With r2SCAN, we obtain for CMo2N3Nb2 (#6) a density ρ of 8.498 g cm⁻³, a nearest-neighbor distance averaged over all atoms of 2.178 angstrom, a lattice parameter along the a axis of 5.677 angstrom, a lattice constant b of 2.927 angstrom, a c of 5.812 angstrom and an angle β between the conventional lattice vectors a and c of 119.1 deg.
With r2SCAN+rVV10, we obtain for ordered SnSe1.25Te0.75 (#156) a density ρ of 6.398 g cm⁻³, a nearest-neighbor distance averaged over all atoms of 2.890 angstrom, a lattice parameter along the a axis of 3.947 angstrom, a c of 24.09 angstrom and a mean distance d_avg of the 6 nearest atoms from the Sn site of 2.914 angstrom.
With r2SCAN, we obtain for CuInNiTi (#216) a density ρ of 8.231 g cm⁻³, a nearest-neighbor distance averaged over all atoms of 2.653 angstrom, a lattice parameter along the a axis of 6.126 angstrom and a mean distance d_avg of the 8 nearest atoms from the Ti site of 2.653 angstrom.
Calculations on ordered BaZn2Al0.5Ga0.5In (#38) with r2SCAN yield a density ρ of 5.971 g cm⁻³, a nearest-neighbor distance averaged over all atoms of 2.814 angstrom, a lattice parameter along the a axis of 6.516 angstrom, a lattice constant b of 6.576 angstrom, a c of 11.20 angstrom and a mean distance d_avg of the 5 nearest atoms from the In site of 2.785 angstrom.
Calculations on Nb4Mo3Pt (Pmmm) with r2SCAN yield a density ρ of 10.63 g cm⁻³, a nearest-neighbor distance averaged over all atoms of 2.749 angstrom, a lattice parameter along the a axis of 3.260 angstrom, a lattice constant b of 4.555 angstrom, a c of 8.992 angstrom and a mean distance d_avg of the 8 nearest atoms from the Pt site of 2.810 angstrom.
Calculations on ordered P2Se0.5S0.5 (#2) with r2SCAN+D3(BJ) yield a density ρ of 2.846 g cm⁻³, a nearest-neighbor distance averaged over all atoms of 2.204 angstrom, a lattice parameter along the a axis of 5.698 angstrom, a lattice constant b of 6.482 angstrom, a c of 7.974 angstrom and a mean Se–neighbor distance (2 nearest neighbors) of 2.299 angstrom.
Calculations on Bi2O2Se (Immm) with r2SCAN yield a density ρ of 7.768 g cm⁻³, a nearest-neighbor distance averaged over all atoms of 2.457 angstrom, a lattice parameter along the a axis of 3.963 angstrom, a lattice constant b of 4.270 angstrom, a c of 13.37 angstrom and a mean distance d_avg of the 4 nearest atoms from the O site of 2.371 angstrom.
With r2SCAN, we obtain for AuCuMg4 (#97) a density ρ of 5.250 g cm⁻³, a nearest-neighbor distance averaged over all atoms of 2.735 angstrom, a lattice parameter along the a axis of 6.500 angstrom, a c of 5.355 angstrom and a mean distance d_avg of the 10 nearest atoms from the Au site of 2.747 angstrom.
With r2SCAN, we obtain for RbBiS2 (R3m) a density ρ of 5.136 g cm⁻³, a nearest-neighbor distance averaged over all atoms of 2.973 angstrom, a lattice parameter along the a axis of 4.138 angstrom, a c of 23.45 angstrom and a mean distance d_avg of the 6 nearest atoms from the Rb site of 3.343 angstrom.
Calculations on BiCLaNi2 (#63) with r2SCAN yield a density ρ of 8.780 g cm⁻³, a nearest-neighbor distance averaged over all atoms of 2.143 angstrom, a lattice parameter along the a axis of 4.126 angstrom, a lattice constant b of 12.58 angstrom, a c of 6.957 angstrom and a mean distance d_avg of the 6 nearest atoms from the Bi site of 2.740 angstrom.
With r2SCAN, we obtain for Zr3In (P63/mmc) a density ρ of 7.182 g cm⁻³, a nearest-neighbor distance averaged over all atoms of 3.124 angstrom, a lattice parameter along the a axis of 6.314 angstrom, a c of 5.203 angstrom and a mean distance d_avg of the 12 nearest atoms from the Zr site of 3.169 angstrom.
With r2SCAN, we obtain for MoMn4 (I4/m) (remark: doubtful) a density ρ of 7.090 g cm⁻³, a nearest-neighbor distance averaged over all atoms of 2.619 angstrom, a lattice parameter along the a axis of 6.752 angstrom, a c of 3.244 angstrom and a mean distance d_avg of the 14 nearest atoms from the Mn site of 2.864 angstrom.
With r2SCAN, we obtain for SnPb5C2 (I-4) a density ρ of 8.805 g cm⁻³, a nearest-neighbor distance averaged over all atoms of 2.507 angstrom, a lattice parameter along the a axis of 6.237 angstrom, a c of 11.43 angstrom and a mean C–neighbor distance (4 nearest neighbors) of 2.359 angstrom.
With r2SCAN, we obtain for AuLa3 (#123) a density ρ of 8.086 g cm⁻³, a nearest-neighbor distance averaged over all atoms of 3.360 angstrom, a lattice parameter along the a axis of 3.800 angstrom, a c of 8.727 angstrom and a mean distance d_avg of the 8 nearest atoms from the Au site of 3.247 angstrom.
Measurements on BeTe (zincblende, F-43m) find a density of 5.09 g/cm³ (calculated density). With r2SCAN+D3(BJ), we obtain for BeTe (#166) a density ρ of 4.844 g cm⁻³, a nearest-neighbor distance averaged over all atoms of 2.450 angstrom, a lattice parameter along the a axis of 3.947 angstrom, a c of 20.82 angstrom and a mean distance d_avg of the 4 nearest atoms from the Be site of 2.467 angstrom.
With PBEsol, we obtain for ordered Ba0.75Ca0.25 (#225) a density ρ of 3.539 g cm⁻³, a nearest-neighbor distance averaged over all atoms of 4.099 angstrom, a lattice parameter along the a axis of 9.467 angstrom and a mean distance d_avg of the 12 nearest atoms from the Ca site of 4.311 angstrom.
Calculations on Au9LiNi2 (#164) with r2SCAN yield a density ρ of 16.45 g cm⁻³, a nearest-neighbor distance averaged over all atoms of 2.785 angstrom, a lattice parameter along the a axis of 5.619 angstrom, a c of 7.003 angstrom and a mean distance d_avg of the 12 nearest atoms from the Ni site of 2.823 angstrom.
With r2SCAN+rVV10, we obtain for BeC2 (P42/mnm) a density ρ of 1.905 g cm⁻³, a nearest-neighbor distance averaged over all atoms of 1.414 angstrom, a lattice parameter along the a axis of 3.349 angstrom, a c of 5.135 angstrom and a mean distance d_avg of the 2 nearest atoms from the Be site of 1.743 angstrom.
Calculations on AlBa3In3Pt3Zn2 (#8) with r2SCAN yield a density ρ of 7.770 g cm⁻³, a nearest-neighbor distance averaged over all atoms of 2.863 angstrom, a lattice parameter along the a axis of 7.826 angstrom, a lattice constant b of 13.55 angstrom, a c of 6.582 angstrom and an angle β between the conventional lattice vectors a and c of 113.4 deg.
With r2SCAN, we obtain for ordered Cs0.25Rb0.5K0.25I (#65) a density ρ of 3.459 g cm⁻³, a nearest-neighbor distance averaged over all atoms of 3.646 angstrom, a lattice parameter along the a axis of 10.52 angstrom, a lattice constant b of 14.84 angstrom, a c of 5.232 angstrom and a mean Rb–neighbor distance (6 nearest neighbors) of 3.712 angstrom.
Calculations on N6Nb4TaTi (#187) with r2SCAN yield a density ρ of 9.058 g cm⁻³, a nearest-neighbor distance averaged over all atoms of 2.187 angstrom, a lattice parameter along the a axis of 2.961 angstrom, a c of 16.53 angstrom and a mean distance d_avg of the 6 nearest atoms from the Ti site of 2.156 angstrom.
Calculations on Ag4BrIO (#107) with HSE06 yield a density ρ of 7.080 g cm⁻³, a nearest-neighbor distance averaged over all atoms of 2.451 angstrom, a lattice parameter along the a axis of 4.456 angstrom, a c of 15.46 angstrom and an average distance from the Ag site to its first coordination shell of 2.297 angstrom.
Calculations on Au3GaIn2O6 (#12) with r2SCAN yield a density ρ of 9.918 g cm⁻³, a nearest-neighbor distance averaged over all atoms of 2.049 angstrom, a lattice parameter along the a axis of 5.557 angstrom, a lattice constant b of 9.635 angstrom, a c of 6.444 angstrom and an angle β between the conventional lattice vectors a and c of 106.8 deg.
With r2SCAN, we obtain for Cu6InMg2Sc3 (#71) a density ρ of 5.870 g cm⁻³, a nearest-neighbor distance averaged over all atoms of 2.721 angstrom, a lattice parameter along the a axis of 4.487 angstrom, a lattice constant b of 6.351 angstrom, a c of 13.49 angstrom and a mean Mg–neighbor distance (8 nearest neighbors) of 2.722 angstrom.